Computed values

compound; symmetry; functional; result
Mg3Mo; P4/nmm; r²SCAN; "calculated density 3.38 g cm⁻³; energy relative to competing phases 38 meV per atom; atomisation energy per atom 2.65 eV atom⁻¹; N(EF) 0.48 per eV per atom"
NaMoSi2O6(10-1); P-1; r²SCAN; γ_surf 1.2 J m-2